First-principles data

## TiCo (Pnma, orthorhombic), (010) surface plane, 8.1 Å thick
PBEsol results
computed E_gap: 0.00 eV
measured: bulk TiCo (Pm-3m): band gap 0 eV (a metal, no gap)

## GeSi8C (Cm), Sn substituting for Si (site 5 of 8), 3.12% Sn
HSE06 results
remark: doubtful: the cell isn't fully relaxed
computed widest band gap in the vicinity of the Fermi level: 0.322 eV
computed HOMO-LUMO energy gap ΔEHL: 0.322 eV

## Hf2ZnN (R-3m)
MACE-MPA-0 (machine-learned potential) results
stiffness matrix element C44: 81.15 GPa
isotropic Poisson ratio (VRH): 0.295
isotropic aggregate VP: 4.738 km s⁻¹
aggregate shear-wave velocity VS: 2.555 km s⁻¹
Debye characteristic temperature from elastic data: 340.5 K

## Mg₂Sc₂Ag₃ (R3̄m, rhombohedral), (0001) surface plane, 7.1 Å thick
PBEsol results
remark: doubtful
work function: 3.69 eV